Calculated properties

[r²SCAN] GaBNP(11-20) surface (P3m1, trigonal), t_film = 4.8 Å: ionization potential (IP) = 5.6 eV
[HSE06] GdHg, (110)-cut slab, thickness ~13 Å, Lu replacing the outermost Gd atoms: near-Fermi-level density of states (DOS, window half-width ≈ 0.2 eV) = 0.659 states/eV per atom, spin polarization around the Fermi energy = 11.18 %, largest atomic spin magnetic moment = 7.424 μ_B
[r2SCAN+SOC] ZrIr5P (P4/mmm, tetragonal), Hf_Zr, site fraction 1/4: near-Fermi-level density of states (DOS, window half-width ≈ 0.4 eV) = 0.551 states/eV per atom
[r2SCAN+D3(BJ)] AgCrO3F (C2/m, monoclinic), P_O (1-fold site), site fraction 1/12 (remark: doubtful): theoretical widest band gap in the vicinity of the Fermi level = 0.603 eV, theoretical HOMO-LUMO gap = 0.603 eV
[HSE06] Ba6Au2Al(100) surface (Fmmm, orthorhombic), t_film = 11.4 Å (remark: doubtful: it includes the strain energy of another functional's geometry): surface energy per unit area = 0.4 J m-2
[HSE06] Sr2Pb4I11Br (Pm, monoclinic) (remark: doubtful: it includes the strain energy of another functional's geometry): E_f = -1.2 eV/atom
[HSE06] ZrNiCuAl(110) surface (F-43m, cubic), t_film = 8.6 Å (remark: doubtful: it includes the strain energy of another functional's geometry): surface energy per unit area = 1.9 J m-2
[HISS] Ti5Ge(100) surface (Cmmm, orthorhombic), t_film = 3.9 Å (remark: doubtful: it includes the strain energy of another functional's geometry): surface energy per unit area = 1.8 J m-2
[r²SCAN] ordered Mg0.4Cd0.6Te (Cm, monoclinic), neutral V_Mg (site 2 of 2), 30-atom simulation cell, with respect to the elemental phases (remark: doubtful): formation energy = 4.2 eV
[SevenNet-l3i5 (machine-learned potential)] KLiMgO2 (C2/m, monoclinic), neutral Li_K, 30-atom simulation cell, with respect to the elemental phases: formation energy = -0.2 eV
[HSE06] LiCu3ZrTe4 (P-43m, cubic): absorption edge at α = 10 μm⁻¹ = 2.723 eV, reflectivity at 589 nm = 27.08 %, refractive index at a wavelength of 589 nm = 3.170, extinction coefficient κ (λ = 589 nm) = 0.000, refractive index at a wavelength of 193 nm = 1.800, extinction coefficient κ (λ = 193 nm) = 1.460
[r2SCAN+SOC] Fe8Pt (I4/mmm), (100) surface, 4.3 Å film: magnetization M = 2.7 μB per atom
[LDA] LaPdCuSn2 (P2_1/m, monoclinic) (remark: doubtful: it includes the strain energy of another functional's geometry): E_f = -0.7 eV/atom
[PBEsol] FeAuSb4 (P2_1/c, monoclinic), Pd_Au, site fraction 1/4: substitutional energy = -0.6 eV
[r²SCAN] Ba2MoWO6 (Fm-3m, cubic): magnetization M = 0.2 μB per atom
[PBEsol] SrZnGa2(010) surface (Cmcm, orthorhombic), t_film = 10.6 Å: theoretical band gap = 0.0 eV